Computed values

Formula; Functional; Result
(HF)2(HCl)2(H2S); PySCF (B3LYP-D4); "binding energy per monomer 21.9 kJ/mol; relative many-body contribution to the interaction energy 31.7 %; Δr_max(H–F) 4.45 pm"
system of composition (HF)(HCl)4; counterpoise-corrected MP2/CBS with CCSD(T) correction for pairs and strains; binding energy per monomer 12.4 kJ/mol